Compound; Case; Theory; Remark; Result
substrate-free Hf0.5Zr0.5O2 film with a thickness of 8 cation layers, cut parallel to the (101) plane of the polar Pca21 crystal; polar along c, Hf and Zr ordered in alternate layers, after adsorption of 3 H2O on each face of the 37 Å² cell; r2SCAN on r2SCAN+rVV10 geometries; "not checked against measurements; includes the effect of the field from its faces' net charge; it may have no barrier to the lower form; only metastable"; "excess energy per surface area (mean of both faces, relative to the crystal and free H2O at 0 K) -0.002 J/m²; energy relative to the bulk monoclinic (P21/c) phase and free H2O at 0 K 54.2 meV per cation"
substrate-free ZrO2 film with a thickness of 8 cation layers, cut parallel to the (001) plane of the polar Pca21 crystal; polar axis ∥ c, H2O coverage of 2 per 27 Å² cell on each face, face signs from as-cut P; one-shot HSE06 on r2SCAN+rVV10 orbitals and geometries; "not checked against measurements; the film left that phase as it relaxed, and what it became depends on the search"; "excess energy per surface area (mean of both faces, relative to the crystal and free H2O at 0 K) -0.198 J/m²; energy relative to the bulk monoclinic (P21/c) phase and free H2O at 0 K 21.2 meV per cation"
substrate-free HfO2 film with a thickness of 8 cation layers, cut parallel to the (101) plane of the polar Pca21 crystal; c-axis polarization, 3 HCl added to each side of the slab, in-plane cell area 36 Å²; PBEsol on r2SCAN+rVV10 geometries; "not checked against measurements; includes the effect of the field from its faces' net charge; it may have no barrier to the lower form; only metastable"; "excess energy per surface area (mean of both faces, relative to the crystal and free HCl at 0 K) 0.102 J/m²; energy relative to the bulk monoclinic (P21/c) phase and free HCl at 0 K 88.9 meV per cation"
free-standing (0001) La2O3 slab (hexagonal, P-3m1) comprising 4 cation layers; 2×2, each face 1 × (O → 2 Cl) per 53 Å² cell, cell for indices 3.9 × 3.9 × 6.1 Å; r2SCAN+rVV10; "not checked against measurements; the film left that phase as it relaxed, and what it became depends on the search"; "excess energy per surface area (mean of both faces, relative to the crystal and free HCl and H2O at 0 K) 0.152 J/m²; energy relative to the bulk hexagonal (P-3m1) phase and free HCl and H2O at 0 K 63.5 meV per cation; energy change from the bare film (per O replaced by 2 Cl, taking up HCl and giving off H2O, negative if favorable) -2.738 eV; magnitude of the difference between its faces' vacuum levels 0.00 eV"